DFT results

formula & system & functional & remark & quadrupole coupling C_Q of ²H [MHz] & field-gradient asymmetry η \\
\hline
amorphous gallium zinc oxide with an atomic Ga:Zn ratio of 1:5 & H atom (neighbours Ga at 1.64 Å (which has 3 O), Zn at 1.79 Å (3 O); nearest O at 2.73 and 2.77 Å) at an O vacancy holding one H (charge +1; as H on metal; the missing O was bonded to 1 Ga and 2 Zn; nearest metals Ga at 1.9 Å, Zn at 2.0 Å, Zn at 2.6 Å, Zn at 2.8 Å and Zn at 2.9 Å) & LAK on r2SCAN geometries & such values missed their lab check, which had only other elements; a learned potential made the glass; includes a lasting rearrangement of the glass & 0.076 & 0.20 \\
amorphous indium gallium oxide with an atomic In:Ga ratio of 3:1 & H atom (neighbours In at 1.89 Å (which has 5 O), In at 1.97 Å (5 O); nearest O at 2.52 and 2.57 Å) at interstitial H (charge -1; as H on metal; nearest metals In at 1.9 Å, In at 2.0 Å, Ga at 3.0 Å, In at 3.1 Å and In at 3.4 Å) & LAK on r2SCAN geometries & such values missed their lab check, which had only other elements; a learned potential made the glass; usually not the lowest form at this charge; includes a lasting rearrangement of the glass & 0.063 & 0.07 \\
non-crystalline InGaZnO$_4$ formed by cooling at 270 kelvin per picosecond & H atom (neighbours Ga at 1.79 Å (which has 4 O), In at 1.94 Å (4 O); nearest O at 2.53 and 2.64 Å) at an O vacancy holding one H (charge +1; as H on metal; the missing O was bonded to 2 In and 1 Ga; nearest metals Ga at 1.5 Å, In at 2.2 Å, In at 2.7 Å, Ga at 3.5 Å and Ga at 3.6 Å) & r²SCAN & such values missed their lab check, which had only other elements; a learned potential made the glass & 0.056 & 0.19 \\
amorphous indium gallium oxide with an atomic In:Ga ratio of 1:1 & H atom (of a hydroxyl; nearest O at 0.980 and 2.03 Å; its O has In at 2.17 Å (which has 5 O), In at 2.34 Å (6 O), In at 2.59 Å (7 O)) at interstitial H (charge +1; as a hydroxyl; nearest metals In at 2.7 Å, In at 2.7 Å, In at 2.9 Å, Ga at 2.9 Å and In at 3.0 Å) & HSE06 on r2SCAN geometries & such values missed their lab check, which had only other elements; a learned potential made the glass & 0.253 & 0.05 \\
amorphous indium zinc oxide with an atomic In:Zn ratio of 1:3 & H atom (neighbours In at 2.00 Å (which has 5 O), In at 2.09 Å (4 O); nearest O at 2.56 and 2.57 Å) at interstitial H (charge -1; as H on metal; nearest metals In at 2.0 Å, In at 2.1 Å, Zn at 2.4 Å, Zn at 2.6 Å and Zn at 2.7 Å) & HSE06 on r2SCAN geometries & such values missed their lab check, which had only other elements; a learned potential made the glass; usually not the lowest form at this charge & 0.042 & 0.12 \\
amorphous form of In$_2$O$_3$ & H atom (of a hydroxyl; nearest O at 0.988 and 1.68 Å; its O has In at 2.12 Å (which has 6 O), In at 2.31 Å (6 O)) at interstitial H (charge -1; as a hydroxyl; nearest metals In at 2.6 Å, In at 2.6 Å, In at 2.8 Å, In at 2.9 Å and In at 3.0 Å) & LAK on r2SCAN geometries & such values missed their lab check, which had only other elements; a learned potential made the glass; it may ionize in a larger cell; metals trap two of the electrons, and in HSE06 such forms are almost never as stable as charge +1; includes a lasting rearrangement of the glass & 0.220 & 0.02 \\
amorphous In-Ga-Zn-O (In:Ga:Zn = 5:1:6) & H atom (neighbours In at 1.85 Å (which has 4 O), In at 2.13 Å (5 O); nearest O at 2.52 and 2.56 Å) at an O vacancy holding two H (charge 0; as two H on metals; the missing O was bonded to 1 In, 1 Ga and 1 Zn; nearest metals Zn at 1.9 Å, Ga at 1.9 Å, In at 2.3 Å, Zn at 3.4 Å and Zn at 3.5 Å) & LAK on r2SCAN geometries & such values missed their lab check, which had only other elements; a learned potential made the glass & 0.055 & 0.17 \\
amorphous In-Ga-Zn-O (In:Ga:Zn = 1:3:2) & H atom (neighbours Ga at 1.72 Å (which has 3 O), Zn at 1.77 Å (3 O); nearest O at 2.84 and 2.98 Å) at an O vacancy holding one H (charge +1; as H on metal; the missing O was bonded to 2 Ga and 1 Zn; nearest metals Ga at 1.9 Å, Zn at 1.9 Å, Ga at 2.4 Å, Ga at 3.7 Å and Zn at 3.9 Å) & HSE06 on r2SCAN geometries & such values missed their lab check, which had only other elements; a learned potential made the glass & 0.064 & 0.33 \\